{"compound": "CaRu2Al10", "space_group": "Cmcm, no. 63", "method": "r2SCAN", "shear modulus [GPa]": 72.2, "E [GPa]": 179, "Poisson ratio (ν)": 0.24, "density [g/cm3]": 4.03, "hydrostatic bulk modulus [GPa]": 115, "universal anisotropy index A^U": 0.10}
{"compound": "HfTi2Pt4Sb4", "space_group": "I-42m, no. 121", "method": "r2SCAN", "shear modulus [GPa]": 50.7, "E [GPa]": 135, "Poisson ratio (ν)": 0.33, "density [g/cm3]": 10.6, "hydrostatic bulk modulus [GPa]": 131, "universal anisotropy index A^U": 0.30}